Calculated properties

According to GGA-PBEsol, Pb2ZrNbO6 in #25 has a density of 8.318 g/cm³, a mean distance to the nearest neighbour of 2.106 Å, a lattice constant a of 4.108 Å, a lattice constant b of 8.161 Å, a lattice constant c of 4.136 Å and a mean distance from the Nb site to its 5 nearest neighbours of 2.014 Å. According to GGA-PBEsol, MnFeIn4O8 in #216 (+2% equibiaxial strain in (001), other strain components zero) (remark: not the ground state) has a largest spin moment on one atom of 4.413 μB, an energy relative to the unstrained cell of 9.536 meV/atom and a mean in-plane stress, positive in tension of 5.975 GPa. At the GGA-PBEsol level, Ti2ZrNbGe2Si6 in #21 (+1.6% (010) biaxial strain) shows a lattice constant a of 4.976 Å, a lattice constant b of 8.647 Å, a lattice constant c of 8.561 Å, a density of 5.351 g/cm³, a mean distance to the nearest neighbour of 2.584 Å and a shortest distance from Nb to its first shell of neighbours of 2.604 Å. According to AM05, PbZrO2Se in #99 (remark: doubtful) has an electron effective mass of 0.56 m_e. At the HSE06@PBE level, In2O3 in C2/m shows a theoretical smallest direct gap of 2.494 eV. Measurements on In2O3 (Ia-3) find a band gap of 2.6 eV. At the GGA-PBE level, Al4P3N in P-43m shows a hole mass (harmonic mean over directions) of 0.412 m_e, a shear modulus (Hill average) of 56.42 GPa, a Young's modulus (Hill average) of 142.2 GPa, an elastic constant C11 of 151.2 GPa and an elastic constant C12 of 72.90 GPa. According to GGA-PBEsol, ordered Hg0.75Zn0.25Te in #65 has a volume of 26 Å³/atom. According to GGA-PBEsol, KMoS2 in P-1 (-2% uniaxial strain along [100]) has a longest distance from S to its first shell of neighbours of 2.608 Å and a mean transverse strain of 0.471 %.